Crystal; Space group; System; Method; Density of states within about 0.4 eV of the Fermi level [states/eV per atom]
AlGa₅Y; P4/mmm, no. 123; neutral gallium self-interstitial, 28-atom supercell; HSE06 hybrid DFT; 0.330